Calculated properties

Crystal & Space group & Theory & Result \\
\hline
PbTa2O6 & R-3m & r²SCANh & calculated least direct gap 4.52 eV; calculated band gap with spin-orbit coupling 4.28 eV; density 9.11 g/cm³; energy above competing phases -3 meV/atom \\
hexagonal SrMg₃Hg₂ & P6/mmm, no. 191 & r2SCAN & magnetic moment 0.0 μB/atom \\
rhombohedral YSc₂ZrTiN₅ & R3m, no. 160 & r2SCAN & magnetic moment 0.0 μB/atom \\
tetragonal GeSi₃C₄(100) surface & I-42m, no. 121 & r2SCAN & ionization potential 5.6 eV \\